DFT results

Ce1 Se1 Te1 [Immm]
functional: r2SCAN+rVV10
sizes of spin moments (with spin-orbit coupling, Ce): 0.84 μB
net spin moment (with spin-orbit coupling): 0.90 μB per formula unit